DFT results

Formula; Symmetry; Functional; Result
MnIr3; P63/mmc; r2SCAN meta-GGA; "Bader partial charge averaged over Mn sites 0.99 e; Bader partial charge averaged over Ir sites -0.33 e"
Sc6Ru5Pt; Cmmm; r2SCAN meta-GGA; "Bader partial charge averaged over Sc sites 1.51 e; Bader partial charge averaged over Ru sites -1.45 e; Bader partial charge averaged over Pt sites -1.82 e"
Ga2EuSe4; No. 66; r2SCAN+rVV10; "Bader partial charge averaged over Eu sites 1.50 e; Bader partial charge averaged over Ga sites 1.07 e; Bader partial charge averaged over Se sites -0.91 e"
C16H10Se4; No. 14; r2SCAN+rVV10; "Bader partial charge averaged over C sites -0.07 e; Bader partial charge averaged over H sites 0.06 e; Bader partial charge averaged over Se sites 0.16 e"
BaSnTe2F; P4/nmm; r2SCAN+rVV10; "Bader partial charge averaged over Ba sites 1.55 e; Bader partial charge averaged over Sn sites 0.76 e; Bader partial charge averaged over Te sites -0.73 e; Bader partial charge averaged over F sites -0.86 e"
SrSbS3; C2/m; r2SCAN+rVV10; "Bader partial charge averaged over Sr sites 1.58 e; Bader partial charge averaged over Sb sites 1.24 e; Bader partial charge averaged over S sites -0.94 e"
BiCuPd6; No. 123; r2SCAN meta-GGA; "Bader partial charge averaged over Pd sites -0.17 e; Bader partial charge averaged over Cu sites 0.29 e; Bader partial charge averaged over Bi sites 0.71 e"
SrPt4Ga2; P42/mnm; r2SCAN meta-GGA; "Bader partial charge averaged over Sr sites 1.41 e; Bader partial charge averaged over Pt sites -0.67 e; Bader partial charge averaged over Ga sites 0.63 e"
ZrBi2O5; No. 62; r2SCAN meta-GGA; "Bader partial charge averaged over Bi sites 1.92 e; Bader partial charge averaged over Zr sites 2.67 e; Bader partial charge averaged over O sites -1.30 e"
KLiSeO3·2H2O; No. 1; r2SCAN meta-GGA; "Bader partial charge averaged over K sites 0.89 e; Bader partial charge averaged over Li sites 0.90 e; Bader partial charge averaged over H sites 0.63 e; Bader partial charge averaged over Se sites 2.00 e; Bader partial charge averaged over O sites -1.26 e"
FeZnCuLaO6; No. 7; r2SCAN+U; "Bader partial charge averaged over La sites 2.18 e; Bader partial charge averaged over Cu sites 1.26 e; Bader partial charge averaged over Zn sites 1.37 e; Bader partial charge averaged over Fe sites 1.93 e; Bader partial charge averaged over O sites -1.12 e"
Ti2Nb; Pmmn; r2SCAN meta-GGA; "Bader partial charge averaged over Ti sites 0.55 e; Bader partial charge averaged over Nb sites -1.10 e"
U2LaCs3Se9; No. 164; r2SCAN+rVV10; "Bader partial charge averaged over Cs sites 0.81 e; Bader partial charge averaged over La sites 1.83 e; Bader partial charge averaged over U sites 1.99 e; Bader partial charge averaged over Se sites -0.92 e"
CrPb3O6; No. 36; r2SCAN+rVV10; "Bader partial charge averaged over Pb sites 1.41 e; Bader partial charge averaged over Cr sites 2.15 e; Bader partial charge averaged over O sites -1.06 e"
TcEuSrH6; No. 216; r2SCAN meta-GGA; "Bader partial charge averaged over Sr sites 1.48 e; Bader partial charge averaged over Eu sites 1.56 e; Bader partial charge averaged over Tc sites 0.31 e; Bader partial charge averaged over H sites -0.56 e"
Ru2GeSb; Pmc21; r2SCAN meta-GGA; "Bader partial charge averaged over Ru sites -0.32 e; Bader partial charge averaged over Ge sites 0.24 e; Bader partial charge averaged over Sb sites 0.40 e"
PtSr8Si2O14; No. 5; r2SCAN meta-GGA; "Bader partial charge averaged over Sr sites 1.61 e; Bader partial charge averaged over Pt sites 1.44 e; Bader partial charge averaged over Si sites 3.28 e; Bader partial charge averaged over O sites -1.49 e"
NdHg2; P6/mmm; r2SCAN meta-GGA; "Bader partial charge averaged over Nd sites 1.49 e; Bader partial charge averaged over Hg sites -0.74 e"
Ga3AuMg3Ge2; No. 189; r2SCAN meta-GGA; "Bader partial charge averaged over Mg sites 1.61 e; Bader partial charge averaged over Au sites -1.74 e; Bader partial charge averaged over Ga sites 0.07 e; Bader partial charge averaged over Ge sites -1.65 e"
AlFeRh2; No. 225; r2SCAN meta-GGA; "Bader partial charge averaged over Rh sites -1.35 e; Bader partial charge averaged over Fe sites 0.73 e; Bader partial charge averaged over Al sites 1.98 e"
In5Bi3; Cmmm; r2SCAN+rVV10; "Bader partial charge averaged over In sites 0.09 e; Bader partial charge averaged over Bi sites -0.14 e"
Sc4GeAs2P; No. 10; r2SCAN meta-GGA; "Bader partial charge averaged over Sc sites 1.65 e; Bader partial charge averaged over Ge sites -1.58 e; Bader partial charge averaged over As sites -1.63 e; Bader partial charge averaged over P sites -1.75 e"
Heusler SnTiRu2; -; r2SCAN meta-GGA; "Bader partial charge averaged over Ru sites -0.96 e; Bader partial charge averaged over Ti sites 1.48 e; Bader partial charge averaged over Sn sites 0.45 e"
UYCsSe5; No. 63; r2SCAN+rVV10; "Bader partial charge averaged over Cs sites 0.80 e; Bader partial charge averaged over Y sites 1.95 e; Bader partial charge averaged over U sites 1.97 e; Bader partial charge averaged over Se sites -0.94 e"